formula & symmetry & system & functional & result \\
\hline
K2NiF4-type Ca2SiO4 & I4/mmm & +2.4% uniaxial strain along [110] & r2SCAN+D4 & energy relative to the unstrained cell 5.563 meV/atom; uniaxial stress, positive in tension 6.905 GPa \\
CdSiN2 & #122 & -2.4% isotropic strain within the (001) plane & optB88-vdW & energy relative to the unstrained cell 9.661 meV/atom; mean in-plane stress, positive in tension -5.469 GPa \\
scheelite HfGeO4 & - & -1.2% uniaxial deformation along [100] & PET-OMat-S (machine-learned potential) & energy relative to the unstrained cell 1.523 meV/atom; uniaxial stress, positive in tension -3.775 GPa \\
Sc2AlN3 & Immm & +1.2% uniaxial strain along [010] & r2SCAN meta-GGA & energy relative to the unstrained cell 1.300 meV/atom; uniaxial stress, positive in tension 3.478 GPa \\
ZnAl2O4 spinel & - & under biaxial strain of -3% in the (110) plane, other dimensions fixed & r2SCAN+D3(BJ)-ATM & energy relative to the unstrained cell 28.94 meV/atom; mean in-plane stress, positive in tension -17.52 GPa \\
Cu2HgGeS2Te2 & #5 & +2% isotropic strain within the (010) plane & DFT-LDA & energy relative to the unstrained cell 3.850 meV/atom; mean in-plane stress, positive in tension 1.386 GPa \\
Cu3Au-type MnNi3 & - & +2% strain along [110], no Poisson relaxation & MEAM (force field) & energy relative to the unstrained cell 3.748 meV/atom; uniaxial stress, positive in tension 5.151 GPa \\
GdScO3 & #62 & -2% uniaxial deformation along [001] & MACE-MPA-0 (machine-learned potential) & energy relative to the unstrained cell 3.284 meV/atom; uniaxial stress, positive in tension -4.050 GPa \\
InTaO4 & Cmmm & +3% biaxial strain in the (001) plane & PET-OMAD-S+D3(BJ) (machine-learned potential) & energy relative to the unstrained cell 20.84 meV/atom; mean in-plane stress, positive in tension 8.841 GPa \\
AlNbO4 & #109 & under +0.75% shear between [001] and [100] & MACE-MPA-0 (machine-learned potential) & energy relative to the unstrained cell 0.195 meV/atom; shear stress 0.780 GPa \\
tetragonal SiS2 & #122 & +1.6% isotropic strain within the (100) plane & MACE-MPA-0 (machine-learned potential) & energy relative to the unstrained cell 2.460 meV/atom; mean in-plane stress, positive in tension 1.034 GPa \\
Mg3Pd6Ag2Au & C2/m & +0.8% biaxial strain in the (001) plane & SevenNet-l3i5 (machine-learned potential) & energy relative to the unstrained cell 1.364 meV/atom; mean in-plane stress, positive in tension 1.645 GPa \\